| compound | symmetry | system | theory | remark | result |
|---|---|---|---|---|---|
| Sc3NiC4(100) surface | Immm | Sc3NiC4-terminated, with Sc3NiC4 beneath | r2SCAN | - | γ_surf 2.28 J/m2 |
| EuZnGe(0001) surface | P63/mmc | terminated by half a plane of Eu, with ZnGe beneath | r2SCAN | - | magnetization integrated within the sphere around each topmost Eu atom 6.91 Bohr magnetons |
| CaV0.625Zr0.375O3 | Pnma | substitutionally disordered alloy | r2SCAN+U | - | ΔE_mix 23.9 meV per atom; alloy interaction parameter 0.510 eV per shared site; calculated density 4.40 g/cm³; excess volume relative to Vegard's law 0.7 % |
| Cs6GaSb3(100) surface | P21/m | Cs-terminated, with Cs and Cs beneath | r2SCAN+rVV10 | - | surface relaxation Δz of the outer Cs atoms (relative to the slab center, outward positive) -0.23 Å |
| GeSiTe3(10-10) surface | P-31m | terminated by 2 Te, with Ge beneath | r2SCAN+rVV10 | - | surface relaxation Δz of the outer Te atoms (relative to the slab center, outward positive) 0.31 Å |
| La3ZnGaSe7 | P63 | substitutional nickel on the zinc site (NiZn) | r2SCAN+rVV10 with HSE06 band edges | - | emission linewidth at 300 K for hole capture by the -2 charge state 0.31 eV |
| wadsleyite (Mg2SiO4) | - | silicon antisite on the magnesium site (SiMg), site 8g at 0.25 0.63 0.25 | DD-RSH-CAM | further charges may be stable | charge-state transition level (2+/0) referenced to the VBM 6.10 eV; charge-state transition level (2+/0) under the CBM 2.74 eV |
| YRh3C(111) surface | Pm-3m | YRh3-terminated, with C beneath | r2SCAN | - | work function 4.40 eV |
| Sr3ZnPtO6 | R-3c | (11-20) surface, ending in 2 Sr over 2 O | r2SCAN | - | γ_surf 1.04 J/m2 |
| Cu2ZnSnS4 | I-4 | Al on Zn's site, in the growth that favours it most | r2SCAN with HSE06 band edges | - | energy of formation for net charge +1 with the electron chemical potential at the VBM -0.24 eV; energy of formation for net charge 0 with the electron chemical potential at the VBM 1.05 eV |
| MgHg2CdSe4 | I-42m | (110) surface, ending in MgCdSe2 over Hg2Se2, from the bulk band edges | HSE06 | - | ionization potential (IP) 6.01 eV |
| h-BN | P63/mmc | hydrogen at an interstitial site (H_i) | HSE06 | shallow levels aren't counted | max. stable charge state 1 e; lowest stable net charge -1 e |
| Cd3BeTe4 | I-42m | Cd vacancy, site 2a at 0 0 0 | r2SCAN+rVV10 with HSE06 band edges | - | unpaired-electron count n_unp at a net charge of -1 1; unpaired-electron count n_unp at a net charge of -2 0.00 |
| Zr2CO(0001) surface | R-3m | Zr-terminated, with C beneath | r2SCAN | - | work function 4.42 eV |
| Lu2Si2O7 | C2/m | Al on Si's site | r2SCAN with HSE06 band edges | - | unpaired-electron count n_unp at a net charge of +2 1; unpaired-electron count n_unp at a net charge of +1 0.00; unpaired-electron count n_unp at a net charge of 0 1; unpaired-electron count n_unp at a net charge of -1 0.00 |
| BeP2(111) surface | P41212 | terminated by half a plane of Be, with BeP beneath | r2SCAN | - | calculated surface band gap 0.26 eV |